Simulation summary

## uncovered (0001) face of ruthenium, band of the antisymmetric Ru-S stretch of S bonded to C and three Ru (one mode per cell) at the reacting site after the step EtSH → SEt* + H* (EtSH dissociates at a bond to H), 1.0 nm² supercell
rev-vdW-DF2 results
remark: not checked against measurements; the product may have lower forms
infrared intensity (per cell, field normal to the surface): 0.0 km/mol

## SiTi (Pnma), F bound to the Ti vacancy, F coordinated by 3 Ti and 3 Si
r2SCAN meta-GGA results
remark: not checked against measurements
binding energy of interstitial F to the vacancy (positive if they attract, without zero-point energy): 1.44 eV
binding energy of interstitial F to the vacancy (positive if they attract, with zero-point energy): 1.46 eV

## a-Ta2O5 (4.7 OH/nm²), bis(ethylcyclopentadienyl)ruthenium adsorbed on a full inhibitor layer of butylphosphonic acid (bound by BuPO3H2 + OH* → PC4H10O3* + H2O; 4.7 per nm²), less one molecule per cell,, 1.27 nm² surface unit cell
optB88-vdW//r2SCAN+rVV10 results
remark: not checked against measurements; one patch of a glass that a learned potential made; the reference layer relaxed to a lower form; the slab has a lower form
molecular adsorption energy (negative if bound): -1.01 eV

## isolated neutral S–Cr atom pair, lowest-lying state found, unrestricted orbitals
scalar-relativistic LDA results
remark: unlike r2SCAN's
net number of unpaired spins (1.6 Å apart): 2

## gaseous guan, name: the neutral radical of the N,N'-diisopropyl-2-dimethylamidoguanidinato ligand
ωB97X-D3(BJ) results
lowest Hirshfeld spin population on one CH3 group: 0.00
highest Hirshfeld spin population on one CH3 group: 0.03
Hirshfeld spin population on each CH group: 0.03
lowest Hirshfeld spin population on one N atom: -0.02
highest Hirshfeld spin population on one N atom: 0.48
Hirshfeld spin population on the C atom that bears no H: -0.05

## SiH3OC(CH3)(CHC(CH3)(O)) on Co(0001)
RPBE//rev-vdW-DF2 results
remark: the same calculation in rev-vdW-DF2 missed its lab check; a lower, chelated state may have been missed; some starts fell apart, so it may be short-lived
adsorption energy (negative if bound): 0.50 eV
formation energy (against CH4(g), H2O(g), SiH4(g) and H2(g)): 6.71 eV

## c-BN, As_i defect, defect charge -1, conc. 1E20 cm-3, temp. 300 K, relaxation-time approx., w/o free-carrier scattering
r2SCAN + T-matrix and Boltzmann transport results
remark: this method missed its lab check on dopants that give free carriers; the defect's scattering is probably a little low
phonon frequency (below which 50% of the heat is carried): 5.3 THz
phonon mean free path (below which 50% of the heat is carried): 300 nm

## V (Im-3m), C at a vacancy trap site, C coordinated by 6 V
r2SCAN meta-GGA results
remark: run without spin, though r2SCAN would give the crystal moments
Bader charge of C: -1.85 e
Bader volume of C: 10.6 Å³

## gaseous Ti(OiPr), name: isopropoxotitanium
PBE0-D3(BJ)//ωB97X-D3(BJ) results
remark: the doublet is spin-contaminated, so the true gap may differ much; a ground state's spin is unsure
electronic energy of the doublet relative to the quartet: 0.18 eV

## stack of two oppositely oriented SnS2 monolayers halfway between the AbC AcB and AbC BaC arrangements, biaxial strain of +4%, stacking sequence read from the bottom up, capital letters denote anions
r2SCAN+rVV10 results
remark: not checked against measurements
energy relative to AbC AcB stacking: 21.65 meV per unit cell
interlayer spacing between the facing atomic planes: 3.132 Å

## polar o-Hf0.5Zr0.5O2 co-doped on the cation sublattice with Y (3.12%) and Ta (3.12%), zero external stress, one Hf15Zr15YTaO64 SQS supercell, one domain, index 1 for the long axis and 3 for the polar axis, pointing along P relative to fluorite
r2SCAN+rVV10 results
remark: not checked against measurements
elastic constant C11: 384 GPa
elastic constant C22: 400 GPa
elastic constant C33: 384 GPa
elastic constant C23: 129 GPa
elastic constant C13: 113 GPa
elastic constant C12: 150 GPa

## OH-covered m-HfO2(001) with 7.6 nm⁻² bridge-bonded OH, after one-for-one Cl-for-OH exchange of 0.9 OH nm⁻², reaction OH(surface) + 1/2 Cl2(g) → Cl(surface) + 1/2 O2(g) + 1/2 H2(g), surface unit cell of 1.05 nm²
RPBE//r2SCAN+rVV10 results
remark: not checked against measurements
mean reaction energy (from zero up to this coverage): 1.57 eV

## first intermediate in the aqueous cleavage of the Si-O bond of Si(CH2Cl)(OH)2-OSiH3 (a cluster model of a low-k film or a silane's monolayer) by HF, 3 further explicit waters, etchant at 1 mol/L, associative path; at this point: adduct
ωB97M-V/SMD//B3LYP-D4 results
Si-O Wiberg bond order (bond to the leaving group): 0.49
intrinsic atomic orbital charge on the central Si: 1.82 e
intrinsic atomic orbital charge on the leaving O: -0.99 e
Si-F Wiberg bond order (new bond): 0.47

## reaction SiOC(CH3)(CHC(CH3)(O))* → acac* + Si* on Si-terminated CoSi2(111), acac: acetylacetonate
rev-vdW-DF2 results
O-Si distance in the transition state (breaking bond): 2.43 Å
magnitude of the transition state's imaginary frequency (rigid slab): 80 cm-1
net Bader charge on the adsorbate in the transition state: -0.48 e
zero-point correction to the forward barrier: -0.04 eV

## zinc-blende-type Al0.75Sc0.25N alloyed with Si, with cation-site fractions of 18.8% Si and 6.25% compensating vacancies, σ = 0, single SQS configuration, Al24Sc12Si9N48
r2SCAN+rVV10 results
effective coordination number of Al: 3.9
mean bond length of Al: 1.892 Å
effective coordination number of Sc: 3.9
mean bond length of Sc: 2.078 Å
effective coordination number of Si: 3.8
mean bond length of Si: 1.763 Å

## CoSi (P213), Nb_Co defect
PBEsol + defect scattering theory results
remark: not checked against measurements; only the initial slope, as a whole at.% may add far less; may not be converged with the cell's size; it's magnetic in only some functionals
residual resistivity in the dilute limit: 2900 μΩ cm per at.%

## cubic O3Y2, Nb_Y defect, Wyckoff 8a site, 6-fold coordinated by O, mean neighbour distance 2.28 Å
r2SCAN meta-GGA results
remark: may be far off, from a poor partition
Bader charge of the Nb atom (defect charge +2): 2.88 e
Bader charge of the Nb atom (defect charge +1): 2.48 e
Bader charge of the Nb atom (defect charge 0): 2.03 e
Bader charge of the Nb atom (defect charge -1): 1.55 e

## substrate-free ZrO2 film with a thickness of 8 cation layers, cut parallel to the (011) plane of the polar Pca21 crystal, polarization axis c, -1.5% applied biaxial strain, 1 OH⁻ bound to the positively poled surface and as many H⁺ to the negatively poled one per 37 Å² cell
r2SCAN+rVV10 results
remark: not checked against measurements
mean cation Bader charge in cation layer 1 (counted from the polarization's positive face): 2.63 e
mean cation Bader charge in cation layer 2 (counted from the polarization's positive face): 2.65 e
mean cation Bader charge in cation layer 3 (counted from the polarization's positive face): 2.67 e
mean cation Bader charge in cation layer 4 (counted from the polarization's positive face): 2.67 e
mean cation Bader charge in cation layer 5 (counted from the polarization's positive face): 2.68 e
mean cation Bader charge in cation layer 6 (counted from the polarization's positive face): 2.68 e

## one added water molecule (whole or as two hydroxyls) in amorphous In-Ga-Zn oxide (In:Ga:Zn = 3:1:2), at a site beside a void where it rests at charge 0 as two hydroxyls, with O bonded to Zn at 1.90 Å, Zn at 1.96 Å, and O bonded to Zn at 1.93 Å, Zn at 2.04 Å, Zn at 2.13 Å, Fermi level at the conduction band minimum, against water vapour
HISS results
remark: a learned potential made the glass; not checked against measurements, and a related check on crystals missed; without dispersion; one site in one model; includes a lasting rearrangement of the glass
formation energy (charge 0): -2.01 eV

## a-InGaZnO4 (6.9 OH/nm²), C atom (in C8H25N4Zr; bonded to 3 H and N; one of 8 alike) of reacted Zr(NMe2)4 (turned into C8H25N4Zr (with H from the slab, on Ga and O)), adsorbate coverage of 0.86 per nm²
PBEsol ΔSCF on r2SCAN+rVV10 geometries results
remark: its lab check passed, but had no case like this; one small patch, and a learned potential made the glass; the surface is metastable, as it has a lower form; other products may be lower
core-level C 1s binding energy (from the vacuum level of the adsorbate-free surface, calibrated to one measured line): 290.26 eV

## Ga-Zn-O in the amorphous phase (Ga:Zn at. ratio 5:1), O atom (neighbours Ga at 1.93 Å (which has 5 O), Ga at 1.93 Å (4 O), Ga at 2.00 Å (5 O); 2.69 Å from the defect) at an O vacancy holding one H (charge +1; as H on metal; the missing O was bonded to 3 Ga; nearest metals Ga at 1.8 Å, Ga at 2.2 Å, Ga at 2.4 Å, Ga at 3.3 Å and Ga at 3.5 Å)
LAK on r2SCAN geometries results
remark: such values missed their lab check; a learned potential made the glass
quadrupole coupling C_Q of ¹⁷O: 4.90 MHz
field-gradient asymmetry η: 0.31

## initially clean Si(100)-p(2×2) (asymmetric dimers) with 6.8 F/nm² added, recoil ejection of SiF from the surface, COM kick to SiF along the outward normal, E_recoil = 8.498 eV, 3 Si-Si bonds to slab, group's Si at depth 1.51 Å from topmost atom, A_cell = 1.18 nm², T = 0 K, one run
r2SCAN molecular dynamics results
force pulling the SiF back (at 102.99 fs): 0.61 eV/Å
force pulling the SiF back (at 125.84 fs): 0.41 eV/Å

## aqueous cleavage of the Si-Si bond of SiH2-SiH2 in the ring SiH2(SiH2)4 (a cluster model of amorphous silicon) by F⁻, explicit solvation by 3 further H2O, 1 mol dm⁻³ etchant, by an associative mechanism
ωB97M-V/SMD//B3LYP-D4 results
remark: this method missed its lab check
electronic energy of the reactant complex relative to the separated reactants: -44.2 kJ/mol
electronic energy of the first transition state relative to the separated reactants (Si-F forms): -11.3 kJ/mol
electronic energy of the first intermediate relative to the separated reactants (adduct): -19.4 kJ/mol
electronic energy of the second intermediate relative to the separated reactants (with the bond broken and a new group on the center): 6.4 kJ/mol
electronic energy of the third intermediate relative to the separated reactants (with the bond broken and a new group on the center): -1.1 kJ/mol
electronic energy of the fourth transition state relative to the separated reactants (H transfer): 20.9 kJ/mol

## elementary step CH3C(O)CHC(CH2)O* + * → CH2C(O)CHC(CH2)O* + H* on Rh(211)
harmonic transition-state theory on rev-vdW-DF2 results
remark: this method missed its lab check on barriers
log10 of the forward rate constant in s⁻¹ (200 °C): 8.3
log10 of the forward rate constant in s⁻¹ (300 °C): 9.0
log10 of the forward rate constant in s⁻¹ (400 °C): 9.6
log10 of the backward rate constant in s⁻¹ (300 °C, per site at unit coverages): 6.4

## wurtzite ZnO with Ca on 8.33% of the cation sites, (0001) film at 0% biaxial strain, one quasi-random Zn44Ca4O48 cell
DFT-LDA results
remark: the same calculation in r2SCAN+rVV10 missed its lab check
optical permittivity perpendicular to c: 4.72
optical permittivity along c: 4.80

## Cu (Fm-3m), Se solute atom at an Cu lattice site, coherent TB on (111),
RPBE on r2SCAN geometries results
remark: not checked against measurements
segregation energy (on the site nearest the fault plane, negative if bound): -0.064 eV

## polar o-Hf0.5Zr0.5O2 co-doped on the cation sublattice with In (6.25%) and Ta (6.25%), fully relaxed, one Hf14Zr14In2Ta2O64 SQS, uniform switching through the tetragonal P4_2/nmc structure
r2SCAN+rVV10 results
mean travel of the anions relative to the cations: 0.570 Å
effective charge of an anion over its travel: -1.96 e

## zinc-blende GaP, In_Ga defect, uncharged
HSE06 hybrid DFT results
distance from In to P (the 4 nearest P): 2.50 Å
stretching force constant between In and P (the 4 nearest P): 7.2 eV/Å²

## C2H2(a) → CHC(a) + H(a) on the Si-terminated (110) face of Mo5Si3
rev-vdW-DF2 results
C-H distance in the transition state (breaking bond): 1.54 Å
magnitude of the transition state's imaginary frequency (rigid slab): 994 cm-1
net Bader charge on the adsorbate in the transition state: -1.44 e
zero-point correction to the forward barrier: -0.20 eV

## O-deficient t-HfO2 (P42/nmc) with 3.12% of O sites vacant and uncompensated, relaxed lattice, Hf32O62 simulation cell
r2SCAN+rVV10 results
remark: this method missed its lab check; functionals disagree widely
mean static permittivity (at fixed strain): 73.0
lowest principal static permittivity (at fixed strain): 17.4
middle principal static permittivity (at fixed strain): 100.1
highest principal static permittivity (at fixed strain): 101.6

## SiO2 on Si0.75Ge0.25(110) strained to Si, Si dangling bond (backed by three Si, a centre of the Pb family) near the interface, 0.9 Å into the Si0.75Ge0.25 from interface 1, total charge 0, reaction: Si• + H2 → Si-H + H
LC-ωPBE results
remark: one path at one site in one model; the released atom ends up bonded, not free; the reactants have a lower arrangement; the same calculation in HSE06 missed its lab check
forward barrier: 1.18 eV

## bare C54-phase TiSi2(001), reaction [C6H6N]* + HfCl4 → Cl* + [C6H6N]HfCl3 at a full inhibitor layer of aniline (bound by aniline → C6H6N* + H*; 4.5 per nm²), 1.57 nm² surface unit cell
r2SCAN+rVV10 results
remark: not checked against measurements; from a constrained structure, not a true saddle; the slab has a lower form
transition-state energy (relative to the separated reactants): 1.07 eV
activation barrier (from the adsorbed state): 1.50 eV